lanthanum digermanide (space group I4/mmm, tetragonal) was studied in DFT-PBE, where its density of states within about 0.2 eV of the Fermi energy equals 0.513 states/eV per atom and its average Fermi velocity equals 6.110 10⁵ m/s.